Simulation summary

Compound & Symmetry & Method & Bulk elastic modulus [GPa] \\
\hline
CaAuO2 & C2/m & PET-OMAD-S (machine-learned potential) & 102 \\
Ca2PtRh3 & R-3m & PET-OMat-S (machine-learned potential) & 128 \\
K2Li2ZrTe4 & C222 & PET-OMat-S+D3(BJ) (machine-learned potential) & 16 \\
Ca3SbCl3 & Pm-3m & DFT-PBEsol & 35 \\
MgCoNi2C & P4/mmm & PET-OMat-S (machine-learned potential) & 182 \\
W2SiGe & Pmmm & PET-OMAD-S (machine-learned potential) & 214 \\
Ba2BiNbO6 & C2/m & MACE-MPA-0 (machine-learned potential) & 126 \\
Al3Cu2Ni & Imma & DFT-PBEsol & 125 \\